DFT results

r²SCAN + SOC predicts that holes in Ba3Mg2Cu2Sb4 (space group P-3m1) (remark: The undoped crystal's own electrons and holes change the coefficient by 10 μV/K or more up to 10¹⁹ per cm³ at 600 K and up to 10¹⁹ at 900 K, and the second set's often at heavier doping and lower temperature too. Those values hang on the gap, and on giving electrons and holes the same relaxation time. r2SCAN usually makes a gap too narrow. HSE06 gives these bands a gap of 0.56 eV) has a max. power factor/τ (Seebeck magnitude ≥ 100 μV/K, T = 600 K) of 6.4 ×10¹⁰ W/(m K² s) and a max. power factor/τ (Seebeck magnitude ≥ 100 μV/K, T = 900 K) of 14 ×10¹⁰ W/(m K² s).